- non-crystalline In–Ga–Zn oxide with [In]:[Ga]:[Zn] = 2:3:1, O atom (bonded to 1 In and 2 Ga; 3.01 Å from the defect) at an O vacancy (charge +2; the missing O was bonded to 1 In, 1 Ga and 1 Zn; nearest metals Zn at 2.3 Å, In at 2.4 Å, Ga at 2.6 Å, In at 3.0 Å and In at 3.2 Å): r2SCAN (remark: not checked against measurements; a learned potential made the glass; includes a lasting rearrangement of the glass; without the cell's charged background, about 0.2 eV higher per unit of positive charge; with the core hole its sign may differ) initial-state ΔBE(O 1s) vs. the O mean in the defect-free film 0.11 eV, initial-state contribution to the O 1s binding energy shift, referenced to the same atom with no defect present -0.06 eV
- amorphous In-Ga-Zn oxide (In:Ga:Zn = 1:3:6), O atom (bonded to 1 In and 3 Zn; 3.93 Å from the defect) at an O vacancy holding two H (charge 0; as two H on metals; the missing O was bonded to 2 Ga and 1 Zn; nearest metals Ga at 1.8 Å, Ga at 1.9 Å, Zn at 2.5 Å, Ga at 2.6 Å and Zn at 3.2 Å): r2SCAN (remark: not checked against measurements; a learned potential made the glass; with the core hole its sign may differ) initial-state ΔBE(O 1s) vs. the O mean in the defect-free film -0.31 eV, initial-state contribution to the O 1s binding energy shift, referenced to the same atom with no defect present -0.02 eV
- amorphous In-Ga-Zn oxide (In:Ga:Zn = 2:1:3), O atom (bonded to 3 Zn; to 1 Ga and 3 Zn without the defect; 2.64 Å from the defect) at interstitial H (charge -1; as a hydroxyl; nearest metals Zn at 2.4 Å, Ga at 2.4 Å, In at 2.6 Å, In at 2.8 Å and Zn at 3.0 Å): r2SCAN (remark: not checked against measurements; a learned potential made the glass; metals trap two of the electrons, and in HSE06 such forms are almost never as stable as charge +1; without the cell's charged background, about 0.2 eV higher per unit of positive charge; with the core hole its sign may differ) initial-state ΔBE(O 1s) vs. the O mean in the defect-free film -0.84 eV, initial-state contribution to the O 1s binding energy shift, referenced to the same atom with no defect present -0.71 eV
- amorphous Ga-Zn-O with Ga:Zn = 5:1, O atom (bonded to 3 Ga; 3.59 Å from the defect) at interstitial H (charge -1; as a hydroxyl; nearest metals Ga at 2.4 Å, Ga at 2.5 Å, Zn at 2.8 Å, Ga at 2.9 Å and Ga at 3.0 Å): r2SCAN (remark: not checked against measurements; a learned potential made the glass; metals trap two of the electrons; includes a lasting rearrangement of the glass; without the cell's charged background, about 0.2 eV higher per unit of positive charge; with the core hole its sign may differ) initial-state ΔBE(O 1s) vs. the O mean in the defect-free film 0.28 eV, initial-state contribution to the O 1s binding energy shift, referenced to the same atom with no defect present -0.67 eV